Within PBEsol on r2SCAN geometries, the Pt_B defect in TiB2 (space group P6/mmm, no. 191) (remark: not checked against measurements; may not be converged with the cell's size) is found to have a defect formation energy of dissolved Pt, chemical potentials fixed by bulk Pt and bulk B of 5.71 eV.

Within RPBE on r2SCAN geometries, V on Si's site in TiSi2 (space group Fddd) (rich limits set by the pure elements or spontaneous vacancies, ignoring other compounds) (remark: not checked against measurements) is found to have a V impurity formation energy in the Ti-rich limit, referenced to bulk V of 0.39 eV and a V impurity formation energy in the Si-rich limit, referenced to bulk V of 1.16 eV.

Within optB86b-vdW on r2SCAN geometries, the La_Al defect in RuAl (space group Pm-3m, no. 221) (chemical potentials bounded by the elemental phases or spontaneous vacancy formation, competing compounds not considered) (remark: not checked against measurements) is found to have a La impurity formation energy in the Ru-rich limit, referenced to bulk La of 1.42 eV and a La impurity formation energy in the Al-rich limit, referenced to bulk La of 2.68 eV.

Within HSE06 on r2SCAN geometries, interstitial Mo in amorphous SrTiO3 (net charge +1, Fermi energy at midgap, cell average over ground-state sites) (remark: not checked against measurements; a learned potential made the glass) is found to have a solution energy relative to a free Mo atom of -3.65 eV.

Within optB86b-vdW on r2SCAN geometries, Fe on Ni's site in Ni2Al3 (space group P-3m1) (remark: not checked against measurements) is found to have a defect formation energy of dissolved Fe, chemical potentials fixed by bulk Fe and bulk Ni of 1.08 eV.

Interstitial Pd in Nb2N (space group P-31m) was studied in DFT-r2SCAN (remark: not checked against measurements; a lower, disordered structure isn't counted), where its dissolution energy of Pd, referenced to bulk Pd equals 5.32 eV.

interstitial Re in amorphous W36Si14N50 (initial guess: largest voids, structure relaxed, mean across sites) was studied in RPBE on r2SCAN geometries (remark: not checked against measurements; a learned potential made the glass; the glass settled further at some sites), where its dissolution energy relative to bulk Re equals 1.48 eV.

Within rev-vdW-DF2 on r2SCAN+rVV10 geometries, one triplet O2 molecule in amorphous SiOₓ with x = 1.5 (modelled as Si44O66) (at one cell's lowest site, centred 2.99 Å from the nearest atom of the undisturbed glass, closest contact O to O 2.93 Å) (remark: not checked against measurements; the glass is a bond-switching model; the search can miss sites where the gas takes an electron or reacts) is found to have an E_sol (vs. free gas, < 0 if bound) of -0.27 eV.

The N_i defect in VSi2 (space group P6222, no. 180) (most stable position, N coordination: 2 Si + 3 V, N source: N2(g)) was studied in DFT-r2SCAN (remark: not checked against measurements), where its E_sol (no ZPE) equals 1.75 eV and its ZPE-corrected solution energy equals 1.79 eV.

Within DFT-r2SCAN, the Mg_Al defect in Mo3Al (space group Pm-3n, no. 223) (chemical potentials bounded by the elemental phases or spontaneous vacancy formation, competing compounds not considered) (remark: not checked against measurements) is found to have a Mg impurity formation energy in the Mo-rich limit, referenced to bulk Mg of 0.91 eV and a Mg impurity formation energy in the Al-rich limit, referenced to bulk Mg of 1.94 eV.

Within DFT-r2SCAN, the Au_Os defect in OsAl (space group Pm-3m, no. 221) (chemical potentials bounded by the elemental phases or spontaneous vacancy formation, competing compounds not considered) (remark: not checked against measurements) is found to have an Au impurity formation energy in the Os-rich limit, referenced to bulk Au of -0.27 eV and an Au impurity formation energy in the Al-rich limit, referenced to bulk Au of -1.15 eV.

Within PBE0-D3(BJ) on r2SCAN+rVV10 geometries, one H2O molecule in Y2Si2O7 in the amorphous state (lowest-energy solute site in one amorphous cell, centred 2.37 Å from the nearest atom of the solute-free host, minimum solute–host separation r(H–O) = 1.75 Å) (remark: not checked against measurements; a learned potential made the glass; for the intact gas, which may also react with the glass) is found to have an E_sol (vs. free gas, < 0 if bound) of -1.09 eV.

Within HSE06 on r2SCAN geometries, interstitial Zn in amorphous Si2N2O (net charge +2, Fermi energy at midgap, cell average over ground-state sites) (remark: not checked against measurements; a learned potential made the glass; the guest binds to a flaw of the glass in some cells) is found to have a solution energy relative to a free Zn atom of 0.84 eV.

interstitial Li in amorphous Ni50Zr50 (initial guess: largest voids, structure relaxed, mean across sites) was studied in PBEsol on r2SCAN geometries (remark: not checked against measurements; a learned potential made the glass), where its dissolution energy relative to bulk Li equals 0.74 eV.

Within RPBE on r2SCAN geometries, the Sb_Al defect in NiAl (space group Pm-3m, no. 221) (remark: not checked against measurements) is found to have a defect formation energy of dissolved Sb, chemical potentials fixed by bulk Sb and bulk Al of 2.01 eV.

Within r2SCAN+rVV10 on rescaled r2SCAN geometries, the bound B–vacancy pair, with the vacancy on the C site, in Ta2AlC (space group P63/mmc, no. 194) (6-fold Ta-coordinated B, relative to the defect-free host, chemical potentials of α-rhombohedral B and pure C) (remark: not checked against measurements) is found to have an E_sol (no ZPE) of 0.12 eV.

Within PBEsol on r2SCAN geometries, the Hf_Ru defect in RuTi (space group Pm-3m, no. 221) (chemical potentials bounded by the elemental phases or spontaneous vacancy formation, competing compounds not considered) (remark: not checked against measurements; may not be converged with the cell's size) is found to have a Hf impurity formation energy in the Ru-rich limit, referenced to bulk Hf of 2.63 eV and a Hf impurity formation energy in the Ti-rich limit, referenced to bulk Hf of 1.12 eV.

The bound N–vacancy pair, with the vacancy on the O site, in IrO2 (space group P42/mnm, no. 136) (N coordination: 3 Ir + 1 O, incl. E_f of the O vacancy, μ_N from N2(g), μ_O from elemental O) was studied in RPBE on rescaled r2SCAN geometries (remark: not checked against measurements), where its E_sol (no ZPE) equals 1.78 eV and its impurity solution energy after r2SCAN zero-point correction equals 1.83 eV.

W interstitial in hydrogenated amorphous silicon carbonitride (a-SiCN:H, 21 at.% H) (q = 0, average of the lowest-energy sites of the cells) was studied in DD-PBE0 on r2SCAN geometries (remark: not checked against measurements; the glass is a bond-switching model; the guest binds to a flaw of the glass in some cells; the glass settled further in some cells), where its solution energy relative to a free W atom equals -6.54 eV.

The Ta_Si defect in Ni2Si (space group Pnma, no. 62) (chemical potentials bounded by the elemental phases or spontaneous vacancy formation, competing compounds not considered) was studied in optB86b-vdW on r2SCAN geometries (remark: not checked against measurements), where its Ta impurity formation energy in the Ni-rich limit, referenced to bulk Ta equals -0.05 eV and its Ta impurity formation energy in the Si-rich limit, referenced to bulk Ta equals 1.56 eV.

The Ca_Hf defect in HfN (space group Fm-3m, no. 225) was studied in RPBE on r2SCAN geometries (remark: not checked against measurements), where its defect formation energy of dissolved Ca, chemical potentials fixed by bulk Ca and bulk Hf equals 0.45 eV.

Within RPBE on r2SCAN geometries, the Be_Zr defect in ZrSi2 (space group Cmcm, no. 63) (remark: not checked against measurements) is found to have a defect formation energy of dissolved Be, chemical potentials fixed by bulk Be and bulk Zr of 4.02 eV.

Within DFT-r2SCAN, the Cl_i defect in NbN (space group P-6m2, no. 187) (most stable configuration, Cl on the site of a displaced N atom, 6 Nb and 9 N neighboring Cl, host N left off lattice positions, relative to Cl2 gas) (remark: not checked against measurements; the small cell strains the interstitial, raising its energy) is found to have an E_sol (no ZPE) of 8.06 eV and a ZPE-corrected solution energy of 8.11 eV.

Within DFT-r2SCAN, the C_i defect in Ta4N5 (space group I4/m, no. 87) (most stable site, C next to 1 N, host N displaced off the lattice sites, C taken from diamond) (remark: not checked against measurements) is found to have an E_sol (no ZPE) of 3.02 eV.

Mn on Ru's site in Ru2Al3 (space group I4/mmm) (rich limits set by the pure elements or spontaneous vacancies, ignoring other compounds) was studied in RPBE on r2SCAN geometries (remark: not checked against measurements), where its Mn impurity formation energy in the Ru-rich limit, referenced to bulk Mn equals 0.96 eV and its Mn impurity formation energy in the Al-rich limit, referenced to bulk Mn equals -0.72 eV.

Within PBEsol on r2SCAN geometries, the Zn_Nb defect in Nb4N3 (space group I4/mmm, no. 139) (lowest of the nonequivalent sites, elemental-reference or zero-vacancy-energy bounds for the rich limits, equilibrium with other compounds disregarded) (remark: not checked against measurements) is found to have a Zn impurity formation energy in the Nb-rich limit, referenced to bulk Zn of 2.43 eV and a Zn impurity formation energy in the N-rich limit, referenced to bulk Zn of 0.39 eV.

The La_Pd defect in Pd2Si (space group P-62m, no. 189) (lowest of the nonequivalent sites, elemental-reference or zero-vacancy-energy bounds for the rich limits, equilibrium with other compounds disregarded) was studied in optB86b-vdW on r2SCAN geometries (remark: not checked against measurements), where its La impurity formation energy in the Pd-rich limit, referenced to bulk La equals 0.30 eV and its La impurity formation energy in the Si-rich limit, referenced to bulk La equals -0.71 eV.

Within DFT-r2SCAN, the Re_Ta defect in Ta2C (space group P-3m1, no. 164) (remark: not checked against measurements) is found to have a defect formation energy of dissolved Re, chemical potentials fixed by bulk Re and bulk Ta of 1.40 eV.

Within RPBE on r2SCAN geometries, the Fe_Si defect in RuSi (space group Pm-3m, no. 221) (remark: not checked against measurements) is found to have a defect formation energy of dissolved Fe, chemical potentials fixed by bulk Fe and bulk Si of 0.90 eV.

Na on Al's site in ScAl (space group Pm-3m) (rich limits set by the pure elements or spontaneous vacancies, ignoring other compounds) was studied in RPBE on r2SCAN geometries (remark: not checked against measurements), where its Na impurity formation energy in the Sc-rich limit, referenced to bulk Na equals 0.89 eV and its Na impurity formation energy in the Al-rich limit, referenced to bulk Na equals 1.75 eV.

Within PBEsol on r2SCAN geometries, the Pd_i defect in WSi2 (space group I4/mmm, no. 139) (remark: not checked against measurements; may not be converged with the cell's size) is found to have a dissolution energy of Pd, referenced to bulk Pd of 4.24 eV.

Within r2SCAN+rVV10 on r2SCAN geometries, amorphous SiOₓ (x = 1.5) containing one interstitial Co atom (net charge +1, Fermi energy at midgap, cell average over ground-state sites) (remark: not checked against measurements; the glass is a bond-switching model) is found to have a dissolution energy relative to bulk Co of 2.67 eV and a solution energy relative to a free Co atom of -2.22 eV.